Simulation summary

Q: What does r2SCAN meta-GGA give for Ga₂AlAs₃ [P3m1, no. 156]?
A: The ΔHf is -0.5 eV per atom.